Simulation summary

ScTlSe2 in R-3m by PET-OMat-S (machine-learned potential) → shear modulus (Hill average) 24.05 GPa, Young's modulus (Hill average) 60.75 GPa, elastic constant C11 75.12 GPa, elastic constant C12 22.62 GPa, elastic constant C13 27.77 GPa, elastic constant C33 78.63 GPa
Ti2TaIr in #123 by PET-MAD-S 1.6 (machine-learned potential) → shear modulus (Hill average) 68.78 GPa, Young's modulus (Hill average) 180.8 GPa, energy relative to the Ama2 structure 47.28 meV/atom, Poisson's ratio (Hill average) 0.314, longitudinal speed of sound in a polycrystal 4.574 km/s, transverse speed of sound in a polycrystal 2.380 km/s
TiCoAl2 in #123 by MACE-MPA-0 (machine-learned potential) → shear modulus (Hill average) 82.93 GPa, Young's modulus (Hill average) 209.9 GPa, elastic constant C11 223.9 GPa, elastic constant C12 103.3 GPa, elastic constant C13 120.3 GPa, elastic constant C33 207.0 GPa
ordered W0.0625Mo0.9375 in #221 by PET-OMAD-S (machine-learned potential) → shear modulus (Hill average) 94.27 GPa, Young's modulus (Hill average) 252.4 GPa, elastic constant C11 426.9 GPa, elastic constant C12 178.2 GPa, elastic constant C44 78.23 GPa, Poisson's ratio (Hill average) 0.339
ordered W0.5Mo0.5Pt in #65 by SevenNet-l3i5 (machine-learned potential) → shear modulus (Hill average) 91.69 GPa, Young's modulus (Hill average) 248.5 GPa, Poisson's ratio (Hill average) 0.355, longitudinal speed of sound in a polycrystal 4.769 km/s, transverse speed of sound in a polycrystal 2.260 km/s, elastic Debye temperature 303.7 K
Ti3NbRu3Co in #99 by CHGNet 0.3.0 (machine-learned potential) → shear modulus (Hill average) 11.08 GPa, Young's modulus (Hill average) 32.59 GPa, elastic constant C11 210.7 GPa, elastic constant C12 169.9 GPa, elastic constant C13 170.8 GPa, elastic constant C33 205.2 GPa
Ti3V3MoCo in #148 by MACE-MPA-0 (machine-learned potential) → shear modulus (Hill average) 28.37 GPa, Young's modulus (Hill average) 79.13 GPa, elastic constant C11 166.6 GPa, elastic constant C12 110.4 GPa, elastic constant C13 105.4 GPa, elastic constant C33 151.6 GPa
Cs2CdPbO4 in #2 by MACE-MPA-0 (machine-learned potential) → shear modulus (Hill average) 28.32 GPa, Young's modulus (Hill average) 74.68 GPa, highest zone-centre vibration of the computed cell 464.2 cm⁻¹, energy relative to the P2/m order -3.970 meV/atom, Poisson's ratio (Hill average) 0.319, longitudinal speed of sound in a polycrystal 3.842 km/s
ordered SrMgSi0.5Ge0.5 in #26 by MACE-MPA-0 (machine-learned potential) → shear modulus (Hill average) 28.62 GPa, Young's modulus (Hill average) 70.12 GPa, Poisson's ratio (Hill average) 0.225, longitudinal speed of sound in a polycrystal 4.806 km/s, transverse speed of sound in a polycrystal 2.863 km/s, elastic Debye temperature 319.6 K
Cd2HgZnS4 in Cm by SevenNet-0 (machine-learned potential) → shear modulus (Hill average) 17.09 GPa, Young's modulus (Hill average) 46.34 GPa, highest zone-centre vibration of the computed cell 282.1 cm⁻¹, energy relative to the Pm order with 62% unlike pairs -2.860 meV/atom, Poisson's ratio (Hill average) 0.356, longitudinal speed of sound in a polycrystal 3.846 km/s
MoCo7 in P-6m2 by SevenNet-l3i5 (machine-learned potential) → shear modulus (Hill average) 87.15 GPa, Young's modulus (Hill average) 227.4 GPa, elastic constant C11 306.7 GPa, elastic constant C12 142.0 GPa, elastic constant C13 119.0 GPa, elastic constant C33 378.1 GPa
MnCo4Pd in P2/m by SevenNet-0 (machine-learned potential) → shear modulus (Hill average) 48.60 GPa, Young's modulus (Hill average) 130.5 GPa, Poisson's ratio (Hill average) 0.343, longitudinal speed of sound in a polycrystal 4.657 km/s, transverse speed of sound in a polycrystal 2.278 km/s, elastic Debye temperature 335.2 K
Ag4PdCu3 in #12 by EAM (force field) → shear modulus (Hill average) 37.87 GPa, Young's modulus (Hill average) 103.1 GPa, Poisson's ratio (Hill average) 0.361, longitudinal speed of sound in a polycrystal 4.176 km/s, transverse speed of sound in a polycrystal 1.946 km/s, elastic Debye temperature 263.8 K
FePbTeO6 in P-31m by PET-OMat-S (machine-learned potential) → shear modulus (Hill average) 15.82 GPa, Young's modulus (Hill average) 43.02 GPa, highest zone-centre vibration of the computed cell 632.5 cm⁻¹, energy relative to the P312 order 151.8 meV/atom, Poisson's ratio (Hill average) 0.360
Zn7Se6Te in #160 by Stillinger-Weber (force field) → shear modulus (Hill average) 30.64 GPa, Young's modulus (Hill average) 80.52 GPa, elastic constant C11 131.7 GPa, elastic constant C12 58.74 GPa, elastic constant C13 44.16 GPa, elastic constant C33 101.6 GPa
CaCu2SiSe3Te in Ama2 by PET-MAD-S 1.6 (machine-learned potential) → shear modulus (Hill average) 16.37 GPa, Young's modulus (Hill average) 44.27 GPa, highest zone-centre vibration of the computed cell 409.7 cm⁻¹, energy relative to the Cm order with 54% unlike pairs 9.522 meV/atom, Poisson's ratio (Hill average) 0.352, longitudinal speed of sound in a polycrystal 3.873 km/s
LuZnSbO in #129 by MACE-MPA-0 (machine-learned potential) (remark: doubtful: it relaxed to a cell whose proportions differ from the given one's by over 8%) → shear modulus (Hill average) 12.75 GPa, Young's modulus (Hill average) 36.47 GPa, elastic constant C11 128.3 GPa, elastic constant C12 70.22 GPa, elastic constant C13 66.17 GPa, elastic constant C33 120.3 GPa
Rb2FeF5 in #123 by PET-OMat-S (machine-learned potential) → shear modulus (Hill average) 11.11 GPa, Young's modulus (Hill average) 28.51 GPa, Poisson's ratio (Hill average) 0.283, longitudinal speed of sound in a polycrystal 3.335 km/s, transverse speed of sound in a polycrystal 1.836 km/s, elastic Debye temperature 223.5 K
AlAsO4 in C2221, on the lattice of GaAsO4 by r²SCAN → shear modulus (Hill average) 25.04 GPa, Young's modulus (Hill average) 49.26 GPa, Poisson's ratio (Hill average) -0.017, longitudinal speed of sound in a polycrystal 3.990 km/s, transverse speed of sound in a polycrystal 2.845 km/s
MnPtPdNi5 in #123 by PET-OMat-S (machine-learned potential) → shear modulus (Hill average) 80.51 GPa, Young's modulus (Hill average) 210.4 GPa, elastic constant C11 260.6 GPa, elastic constant C12 147.8 GPa, elastic constant C13 149.9 GPa, elastic constant C33 223.5 GPa
CaSnBi2O8 in Imm2 by MACE-MPA-0+D3(BJ) (machine-learned potential) → shear modulus (Hill average) 37.04 GPa, Young's modulus (Hill average) 100.5 GPa, highest zone-centre vibration of the computed cell 670.5 cm⁻¹, energy relative to the Cmmm order 34.49 meV/atom, Poisson's ratio (Hill average) 0.357, longitudinal speed of sound in a polycrystal 4.912 km/s
V2Co in #164 by PET-OMat-S (machine-learned potential) → shear modulus (Hill average) 67.18 GPa, Young's modulus (Hill average) 178.9 GPa, elastic constant C11 270.8 GPa, elastic constant C12 140.3 GPa, elastic constant C13 118.9 GPa, elastic constant C33 291.4 GPa
YLuLa2O6 in #164 by SG4 → shear modulus (Hill average) 31.55 GPa, Young's modulus (Hill average) 86.27 GPa, elastic constant C11 170.1 GPa, elastic constant C12 118.4 GPa, elastic constant C13 66.63 GPa
TaPd7 in C2/m by SevenNet-l3i5 (machine-learned potential) → shear modulus (Hill average) 49.64 GPa, Young's modulus (Hill average) 136.6 GPa, Poisson's ratio (Hill average) 0.376, longitudinal speed of sound in a polycrystal 4.510 km/s, transverse speed of sound in a polycrystal 2.014 km/s, elastic Debye temperature 270.1 K
CrCu5 in #65 by MACE-MPA-0 (machine-learned potential) → shear modulus (Hill average) 40.52 GPa, Young's modulus (Hill average) 109.7 GPa, Poisson's ratio (Hill average) 0.354, longitudinal speed of sound in a polycrystal 4.686 km/s, transverse speed of sound in a polycrystal 2.230 km/s, elastic Debye temperature 321.3 K
MoPtAu in Cmmm by EAM (force field) → shear modulus (Hill average) 27.60 GPa, Young's modulus (Hill average) 78.19 GPa, Poisson's ratio (Hill average) 0.417, longitudinal speed of sound in a polycrystal 3.405 km/s, transverse speed of sound in a polycrystal 1.287 km/s, elastic Debye temperature 171.8 K
WCo5 in Cmmm by MACE-MPA-0 (machine-learned potential) → shear modulus (Hill average) 125.9 GPa, Young's modulus (Hill average) 318.1 GPa, Poisson's ratio (Hill average) 0.263, longitudinal speed of sound in a polycrystal 5.800 km/s, transverse speed of sound in a polycrystal 3.290 km/s, elastic Debye temperature 484.1 K
Cr3Au7 in C2/m by MACE-MPA-0 (machine-learned potential) (remark: not the ground state) → shear modulus (Hill average) 29.82 GPa, Young's modulus (Hill average) 82.90 GPa, Poisson's ratio (Hill average) 0.390, longitudinal speed of sound in a polycrystal 3.373 km/s, transverse speed of sound in a polycrystal 1.431 km/s, elastic Debye temperature 185.5 K
Pb3CdS2Se2 in #160 by PET-OMAD-S (machine-learned potential) → shear modulus (Hill average) 20.49 GPa, Young's modulus (Hill average) 54.73 GPa, elastic constant C11 76.71 GPa, elastic constant C12 40.44 GPa, elastic constant C13 46.57 GPa, elastic constant C33 78.77 GPa
Ba2SrTi3O9 in Cm by SevenNet-l3i5 (machine-learned potential) → shear modulus (Hill average) 36.18 GPa, Young's modulus (Hill average) 97.08 GPa, Poisson's ratio (Hill average) 0.342, longitudinal speed of sound in a polycrystal 5.239 km/s, transverse speed of sound in a polycrystal 2.570 km/s, elastic Debye temperature 364.2 K
Au3Cu2 in #166 by MACE-MPA-0 (machine-learned potential) → shear modulus (Hill average) 24.73 GPa, Young's modulus (Hill average) 69.74 GPa, elastic constant C11 186.1 GPa, elastic constant C12 120.3 GPa, elastic constant C13 98.21 GPa, elastic constant C33 165.5 GPa
Rb2Li2ZrTe4 in C222 by PET-MAD-S 1.6+D3(BJ) (machine-learned potential) → shear modulus (Hill average) 8.33 GPa, Young's modulus (Hill average) 21.16 GPa, Poisson's ratio (Hill average) 0.270, longitudinal speed of sound in a polycrystal 2.502 km/s, transverse speed of sound in a polycrystal 1.405 km/s, elastic Debye temperature 143.1 K